[evGW0@PBEsol] AlGaIn2P4 in Cm, (100) in-plane biaxial strain of -1.2%: computed band gap Eg = 1.79 eV [lab value: unstrained Al0.25Ga0.25In0.5P (alloy, F-43m): band gap = 2.25 eV (disordered alloy, at direct-indirect crossover composition)]
[SevenNet-0 (machine-learned potential)] MoNb2W in Fm-3m: lowest optical-branch frequency at the BZ center (negative for an imaginary mode) = 24.82 cm⁻¹
[LDA] BMg2N3Zn in P6_3/mmc: formation energy = -1.09 eV per atom
[MACE-MPA-0 (machine-learned potential)] BaGe2PdSi in I4mm, +3% biaxial strain parallel to (100), zero out-of-plane strain: lowest optical-branch frequency at the BZ center (negative for an imaginary mode) = 80.85 cm⁻¹